The point defect P_C in B2CS [I-42d, no. 122] was studied in r2SCAN with HSE06 band edges, where its transition level above valence band (+1/0) equals 2.15 eV and its transition level below conduction band (+1/0) equals 0.07 eV.
Mo_i migration in zincblende cadmium(II) telluride (q=+1, unpaired electrons: 5) was studied in RPA+ on r2SCAN's orbitals (remark: this method missed its lab check), where its migration barrier (in all three dimensions) equals 0.25 eV.